Calculated properties

[DFT (r2SCAN)] ScNi₂Ga on Ge (111): specific interfacial energy = -0.77 J/m^2
[r²SCAN+rVV10] Cu₂ZnGeS₄ (001)/ZnGeN₂ (010) interface: work per unit area to separate the interface into two free surfaces = 1.30 J/m^2, closest atomic contact across the interface = 1.90 angstrom, interfacial dipole energy = -0.80 eV
[r²SCAN+rVV10] CrB (111)/PtAl (100) interface: work per unit area to separate the interface into two free surfaces = 2.97 J/m^2, closest atomic contact across the interface = 2.06 angstrom, Φ(CrB) − Φ(PtAl) = 0.58 eV
[r²SCAN with HSE06 band edges] Ti₃SiC₂ on 4H-SiC (0001) (remark: this method failed its lab check): E_c − E_F at the interface = 1.05 eV, E_F − E_v at the interface = 2.08 eV; vs experiment: Ti3SiC2 on SiC (4H): Schottky barrier for holes 0.46 eV (1e+20 carriers per cm³, annealed ohmic contact, Al-implanted p-type (Al concentration given), thermionic field emission fit, contact resistivity vs temperature)
[r²SCAN with HSE06 band edges] LaRh₃ on AlP (001) (remark: this method failed its lab check): E_c − E_F at the interface = 0.77 eV, E_F − E_v at the interface = 1.48 eV
[r²SCAN with hybrid band edges] a-Ta₀.₉Al₀.₁O₂.₄ in contact with Ge (remark: a learned potential made the glass; this method failed its lab check): conduction band offset (CBO, Ta₀.₉Al₀.₁O₂.₄ relative to Ge) = 1.615 eV, valence band offset (VBO, barrier for holes) = 3.513 eV
[r²SCAN+rVV10 with HSE06 band edges] hexagonal NbN (101̄1)/SnO (001) interface (remark: this method failed a lab check: a barrier's change between two metals on one substrate): E_c − E_F at the interface = -0.23 eV, E_F − E_v at the interface = 0.48 eV
[DFT (r2SCAN)] Si→Ge substitution at the NiSi(101)/Si(111) junction interface, sheet concentration of 1.95×10¹⁴ atoms/cm² (remark: an idealized interface; this method failed its lab check): energy on the substitutional site in the interior of Si relative to the main interface site = 0.04 eV, energy at the substitutional site in the sixth Si atomic layer relative to the main interface site = 0.03 eV, site energy when replacing a host atom in the third silicon atomic layer, with the main interface site taken as zero = 0.02 eV, energy at the substitutional site in the second Si atomic layer relative to the main interface site = 0.01 eV, relative energy when substituting for Si in the first Si atomic layer (main interface site = 0) = 0.00 eV, energy change on moving the impurity from the main interface site to the Si site in the bulk of NiSi = 0.47 eV